Simulation summary

## WP$_2$(010) (Cmc2$_1$)/HfZrO$_4$(001) (P-1) [baddeleyite (001)] junction
r²SCAN+rVV10 results
shortest interatomic distance across the interface: 1.63 Å
interface dipole: 0.46 eV

## SrPd$_5$(0001) (P6/mmm)/Na$_3$Sb(0001) (P6$_3$/mmc) junction
r²SCAN+rVV10 results
shortest interatomic distance across the interface: 2.80 Å
interface dipole: 3.22 eV

## YP(100) (Fm-3m)/AlInP$_2$(001) (P-4m2) [zincblende (100)] junction
r²SCAN+rVV10 results
shortest interatomic distance across the interface: 2.93 Å
interface dipole: -0.73 eV

## Ru$_4$Si$_3$(001) (Pnma)/Pr$_2$O$_2$S(01-11) (P-3m1) junction
r²SCAN+rVV10 results
shortest interatomic distance across the interface: 1.71 Å
interface dipole: 1.28 eV

## LiZn(111) (Fd-3m)/BaO$_2$H$_2$(001) (P2$_1$/c) junction
r²SCAN+rVV10 results
shortest interatomic distance across the interface: 1.88 Å
interface dipole: 1.92 eV

## VB(010) (Cmcm)/Dy$_2$O$_3$(110) (Ia-3) junction
r²SCAN+rVV10 results
shortest interatomic distance across the interface: 1.82 Å
interface dipole: 2.53 eV

## Ni$_3$B(010) (Pnma)/SiGe(110) (F-43m) junction
r²SCAN+rVV10 results
shortest interatomic distance across the interface: 2.13 Å
interface dipole: 0.03 eV

## Pd$_3$Te$_2$(010) (Cmcm)/Y$_2$MoO$_6$(100) (C2/c) junction
r²SCAN+rVV10 results
shortest interatomic distance across the interface: 2.25 Å
interface dipole: 0.18 eV